First-principles data

| Crystal | Space group | System | Functional | Remark | Result |
|---|---|---|---|---|---|
| amorphous HfO2 with 6.7 OH per nm² | - | reaction C4H12NOSi* + H2O → C4H13NOSi + OH* at a full inhibitor layer of bis(dimethylamino)dimethylsilane (bound by SiMe2(NMe2)2 + H* → SiC4H12N* + C2H7N; 1.7 per nm²), 1.19 nm² cell, gas at 10 Pa | transition-state theory on optB88-vdW//r2SCAN+rVV10 | r2SCAN+rVV10 missed its lab check on layers' densities and losses; one patch of a glass that a learned potential made | log10 of the net turnover frequency in s⁻¹ at 150 °C, neglecting competing reactions -5.8; log10 of the net turnover frequency in s⁻¹ at 250 °C, neglecting competing reactions -3.3; log10 of the net turnover frequency in s⁻¹ at 350 °C, neglecting competing reactions -1.6; log10 of the net turnover frequency in s⁻¹ at 450 °C, neglecting competing reactions -0.4 |
| cubic Si | Fd-3m | cleavage along a (111) plane doped with Sn at Si sites, 1.95 Sn per nm² or 1 per 4 primitive cells of the plane, neutral cell, cut between atomic planes 2.36 Å apart | DFT (r2SCAN) | not checked against measurements | W_sep(with Sn) − W_sep(pure) per Sn atom for rigid cleavage -0.38 eV; peak tensile stress in unrelaxed cleavage 21.3 GPa; peak traction change Δσ_max/σ_max,0 relative to the pure crystal -4.4 % |
| a-InGaZnO (In:Ga:Zn = 2:3:1) with one O atom replaced by N | - | at an O site originally bonded to Ga at 1.81 Å, Ga at 1.87 Å, In at 2.25 Å | hybrid DFT (HSE06) | a learned potential made the glass; not checked against measurements, and a related check on crystals missed; the RPA puts such levels lower in energy; one site in one model | (+/−) charge transition level below the CBM 1.17 eV |
| clean Ru(0001) surface | - | surface Ru atom (bonded to 9 Ru, and to W of the adsorbate; level with the adsorbate-free surface's top heavy atom; one of 2 alike) beside the adsorbed product of the step W(CO)5* → W(CO)4* + CO* (earlier: W(CO)6 dissociates at its bond to CO), coverage 0.99 per nm² | r2SCAN+rVV10 | the product may have lower forms | Ru-Ru bond length (min) 2.57 Å; longest Ru–Ru bond 2.75 Å; Ru–W bond length to the adsorbate 3.28 Å |
| the Σ19 (32-50) twin boundary in WC-type MoP | - | - | DFT (r2SCAN) | - | nearest-neighbor Mo-Mo distance (shortest) 2.89 Å; minimum Mo-P internuclear distance 2.32 Å; nearest-neighbor P-P distance (shortest) 2.66 Å |
| bare Mo(110) | - | MoCl5 adsorbed on a full inhibitor layer of trimethoxy(propyl)silane (bound by Si(nPr)(OMe)3 → SiC5H13O2* + CH2O* + ½ H2; 2.0 per nm²), less one molecule per cell,, 1.54 nm² cell | transition-state theory on optB88-vdW//r2SCAN+rVV10 | not checked against measurements; its electronic state is in doubt; with estimated vibrations | Arrhenius activation energy of molecular desorption at 400 °C 6.56 eV; log10 of the rate coefficient for molecular desorption in s⁻¹ at 250 °C -45.2; log10 of the rate coefficient for molecular desorption in s⁻¹ at 400 °C -31.1; log10 of the rate coefficient for molecular desorption in s⁻¹ at 550 °C -22.1 |
| cubic AuAl2 | Fm-3m | fluorite-type structure, in shear on (001) along [100], other stresses relaxed | RPBE | not checked against measurements; the structure may change to another form before the highest stress | engineering shear strain γm corresponding to the stress maximum 17.5 % |
| the reaction Si2* → 2 Si* on Al/Rh-terminated RhAl(110) | - | - | rev-vdW-DF2 | - | Si–Si distance at the transition state (breaking bond) 3.39 Å; absolute value of the transition-state imaginary frequency, frozen slab 76 cm^-1; net QTAIM charge on the adsorbate in the transition state 0.59 e; ΔE_ZPE‡ for the forward reaction -0.01 eV |
| H atom transfer from adsorbed SiH2I to the Si-terminated Mo3Si(110) surface, leaving SiHI* | - | - | rev-vdW-DF2 | not checked against measurements | reaction energy relative to isolated adsorbed species, without coadsorbate interactions -0.01 eV |
| splitting of a free TaOI2 molecule into neutral TaI2 and O fragments | - | - | r2SCAN-D4//ωB97X-D3(BJ) | not checked against measurements; a ground state's spin is unsure | bond dissociation energy (BDE) at 0 K 8.29 eV |
| insertion NbCl5(g) + SiF2(g) → Nb(SiClF2)Cl4(g) | - | - | PBE0-D3(BJ)//ωB97X-D3(BJ) | the same calculation in ωB97M-V missed its lab check on transition metals' reaction enthalpies | molar reaction enthalpy ΔrH at T = 298 K -147.3 kJ mol⁻¹ |
| methylated a-SiO2 slab modeling SiOCH, bearing 2.8 Si-CH3 groups and 1.4 OH groups per nm² | - | reaction OH* + toluidine → C7H8N* + H2O (toluidine = p-toluidine), 1.45 nm² cell, gas at 10 Pa | transition-state theory on rev-vdW-DF2//r2SCAN+rVV10 | not checked against measurements; one patch of a glass that a learned potential made; the slab may have a lower form | activation energy from the local Arrhenius slope for gaseous product desorption at 250 °C 0.19 eV; log10(k_des/s⁻¹) of the gaseous product at 250 °C 12.7 |
| decomposition of adsorbed CH2CNC to adsorbed CH2C and adsorbed CN on the Ir(111) surface | - | - | r2SCAN+rVV10//rev-vdW-DF2 | not checked against measurements | reaction energy relative to isolated adsorbed species, without coadsorbate interactions -0.51 eV |
| polar orthorhombic (Pca21) HfO2 with N on 1.56% of the anion sites and F on 1.56% of the anion sites | - | stress-free, Hf32O62NF cell, single domain, axis 1 the long one and 3 along the polarization as counted from fluorite | DFT-PBEsol | not checked against measurements | elastic stiffness constant C44 90 GPa; elastic stiffness constant C55 91 GPa; elastic stiffness constant C66 131 GPa |
| amorphous Si3N4 with 4.3 NH2 and 4.3 NH per nm² | - | bis(ethylcyclopentadienyl)ruthenium adsorbed on a full inhibitor layer of acetylacetone (enol) (bound by Hacac + NH2* → C5H7O2* + NH3; 3.4 per nm²), 1.16 nm² cell | transition-state theory on r2SCAN+rVV10 | not checked against measurements; one patch of a glass that a learned potential made; the slab has a lower form; with estimated vibrations | Arrhenius activation energy of molecular desorption at 250 °C 0.65 eV; log10 of the frequency factor for molecular desorption in s⁻¹ at 250 °C 18.2; log10 of the rate coefficient for molecular desorption in s⁻¹ at 150 °C 10.4; log10 of the rate coefficient for molecular desorption in s⁻¹ at 250 °C 11.9; log10 of the rate coefficient for molecular desorption in s⁻¹ at 350 °C 12.9 |
| SiH3(NMe2) adsorbed on bare AlN(10-10) | - | coverage 1.08 per nm², intact | RPBE-D3//r2SCAN+rVV10 | not checked against measurements; at best metastable, as a reacted form is lower in r2SCAN+rVV10 | adsorption energy E_ads (negative = exothermic) -2.00 eV |
| initially bare m-ZrO2(-111) after substitution of 6.8 O/nm² by 2 Cl per O removed | - | 1.33 nm² cell | r2SCAN+rVV10 | a rebuilt layer, which a real surface needn't reach | average Bader charge, before surface modification, on surface Zr atoms that receive 2 added Cl 2.65 e; average Bader charge on surface Zr atoms with 2 added Cl, after surface modification 2.61 e; average initial length of the Zr–O back bonds left unbroken by the modification, for surface Zr atoms that bond to 2 added Cl 2.180 Å; mean bond distance from surface Zr carrying 2 added Cl to its back-bonded O neighbours, intact bonds, after modification 2.123 Å |
| Cu at the Σ3(111)[1-10] coherent twin boundary in fcc Rh | - | substituting for Rh, 1.33 solute atoms per nm² | DFT (r2SCAN) | - | minimum Cu-Rh internuclear distance 2.68 Å; Bader charge on the copper solute 0.23 e; segregation-induced normal expansion of the grain boundary, relative to the undecorated boundary -0.01 Å |
| wurtzite Ga0.75Sc0.25N containing 16.7 at.% gadolinium relative to total cations | - | stress-free, one quasi-random Ga28Sc12Gd8N48 cell | r2SCAN+rVV10 | - | mean Ga charge state from Bader partitioning, positive for electron loss 1.62 e; mean Gd charge state from Bader partitioning, positive for electron loss 1.89 e; mean Sc charge state from Bader partitioning, positive for electron loss 1.89 e; mean N charge state from Bader partitioning, positive for electron loss -1.73 e |
| hydroxylated bixbyite In2O3(111), with 3.4 bridging OH per nm², after replacing 3.4 OH per nm² by F | - | 1.78 nm² cell | r2SCAN+rVV10 | - | Q_Bader (mean) of added F bound to 2 In -0.78 e; average F–In bond length of added F bonded to 2 In 2.236 Å |
| zinc-blende GaAs | - | Au in an interstitial position | DD-RSH-CAM | - | shortest Au–Ga bond length, q = +1 2.52 Å; shortest Au–As bond length, q = -1 2.39 Å |
| precursor complex in the gas-phase ligand metathesis of RuF5 with SiH2Cl2 giving RuHF4 and SiHCl2F | - | quartet | ωB97X-D3(BJ) | - | d(Si–F) for the bond formed by the reaction 2.69 Å; Si-F Mayer bond order (bond formed by the reaction) 0.07 |
| non-crystalline In–Ga–Zn oxide with [In]:[Ga]:[Zn] = 3:1:2 | - | In atom (bonded to 5 O; 2.94 Å from the defect) at interstitial H (charge -1; as a hydroxyl; nearest metals Zn at 2.4 Å, Zn at 2.4 Å, In at 2.6 Å, In at 2.7 Å and In at 2.9 Å) | DFT (r2SCAN) | such values missed their lab check, which had only other elements; a learned potential made the glass; the structure isn't a minimum in HSE06; it may ionize in a larger cell; metals trap two of the electrons, and in HSE06 such forms are almost never as stable as charge +1; includes a lasting rearrangement of the glass | ¹¹⁵In nuclear quadrupole coupling constant (C_Q) -97 MHz; quadrupolar asymmetry 0.66 |
| bare wurtzite ZnO(10-10) | - | ordered monolayer of the phosphonic acid C18H39O3P (R-PO(OH)2 → RPO3H* + H*, R = octadecyl, H* on a surface anion), 3.98 molecules per nm², 2 per cell | rev-vdW-DF2 | not checked against measurements; a proton has passed between the heads, so the equation gives their average form | ΔE_rxn per molecule (vs uncoated surface + gas, negative if favourable) -4.31 eV; reaction energy per unit area relative to the uncoated surface and gas-phase molecules (negative = favorable) -17.1 eV/nm² |